Computed values

Nb2B (I4/mcm); r2SCAN meta-GGA; shortest B–B distance 2.45 Å; minimum niobium–boron bond distance d_min 2.48 Å
La5Cu2Sb (I4/mcm); r2SCAN meta-GGA; minimum lanthanum–copper bond distance d_min 3.07 Å; minimum lanthanum–antimony bond distance d_min 3.33 Å
MgFeB4 (Cmmm); r2SCAN meta-GGA; shortest B–B distance 1.69 Å; minimum iron–boron bond distance d_min 2.14 Å; minimum magnesium–boron bond distance d_min 2.47 Å
BaEuSiS4 (P21/m); r2SCAN+rVV10; minimum silicon–sulfur bond distance d_min 2.11 Å; minimum europium–sulfur bond distance d_min 2.95 Å; minimum barium–sulfur bond distance d_min 3.17 Å
C9H10N3O9Sm (P-1); r2SCAN+rVV10; shortest C–C distance 1.38 Å; minimum samarium–oxygen bond distance d_min 2.31 Å
Ca-Zn-Al compound CaZn6Al (P4/mmm); r2SCAN meta-GGA; shortest Zn–Zn distance 2.46 Å; minimum zinc–aluminum bond distance d_min 2.56 Å; minimum calcium–zinc bond distance d_min 3.20 Å
La7YAl8O24 (lanthanum yttrium aluminum oxide) (Pm-3m); r2SCAN meta-GGA; minimum aluminum–oxygen bond distance d_min 1.88 Å; minimum yttrium–oxygen bond distance d_min 2.64 Å; minimum lanthanum–oxygen bond distance d_min 2.66 Å
RbLiCaBr4 (rubidium lithium calcium bromide) (P21/m); r2SCAN+rVV10; minimum lithium–bromine bond distance d_min 2.41 Å; minimum calcium–bromine bond distance d_min 2.86 Å; minimum rubidium–bromine bond distance d_min 3.25 Å